Crystal, Symmetry, Method, ΔHf [eV per atom]
C8H12Cl4FeN6, "P-1, #2", r²SCAN+rVV10, -0.32
Pd16B3, "C2/c, #15", DFT (r2SCAN), -0.22
Ag2HgGeF8, P2/m, DFT (r2SCAN), -1.92
K3LiZn2F9, "P-3m1, #164", DFT (r2SCAN), -2.75